Calculated properties

1. 4H-SiC in P63mc, Al on Si's site next to B on C's site, in its lowest form at each charge: r²SCAN (remark: not checked against measurements) relaxation volume (charge 0) 8.1 Å³, slope of the formation energy with tensile biaxial strain in the (001) plane (charge 0) -158 meV/%, slope of the formation energy with tensile strain under uniaxial stress along [100] (charge 0, minimum over orientations) -142 meV/%, slope of the formation energy with tensile strain under uniaxial stress along [100] (charge 0, maximum over orientations) -24 meV/%